Computed values

| Formula | Case | Theory | Remark | ⁷¹Ga NMR quadrupolar coupling parameter C_Q [MHz] | Electric-field-gradient (EFG) asymmetry η |
|---|---|---|---|---|---|
| low-density amorphous InGaZnO4 (5.24 g/cm³) | Ga atom (with a share of the trapped electrons; neighbours O at 1.91, 1.93 and 1.94 Å; nearest metal Zn at 2.57 Å; 1.86 Å from the defect) at an O vacancy (charge 0; the missing O was bonded to 1 In, 2 Ga and 1 Zn; nearest metals Zn at 1.7 Å, Ga at 1.8 Å, Ga at 1.9 Å, In at 2.5 Å and Zn at 3.7 Å) | r2SCAN | such values missed their lab check; a learned potential made the glass | -16.9 | 0.71 |